Computed values

1. W2MoS6 in Cm: r2SCAN+D3(BJ)-ATM+SOC (remark: doubtful: it includes the strain energy of another functional's geometry) ΔEf -1.0 eV atom⁻¹
2. InSbSe3 in R3m, two-dimensional crystal, 1L nanosheet: PBE+D3(BJ) ΔEf -0.3 eV atom⁻¹
3. ScIn2Cu3O6 in C2/m: MACE-MPA-0+D3(BJ) (machine-learned potential) ΔEf -1.7 eV atom⁻¹
4. GeSb2S4 in R3m: rev-vdW-DF2 ΔEf -0.3 eV atom⁻¹
5. ZrMo2O8 in P-3m1: LDA (remark: doubtful: it includes the strain energy of another functional's geometry) ΔEf -2.6 eV atom⁻¹
6. Ga2Al3P2As3 in Cm: PET-OMat-S (machine-learned potential) ΔEf -0.5 eV atom⁻¹
7. CoNiGeSi in P2_1/m: PET-OMat-S (machine-learned potential) ΔEf -0.4 eV atom⁻¹
8. CuS2 in Pnnm: PBE ΔEf -0.1 eV atom⁻¹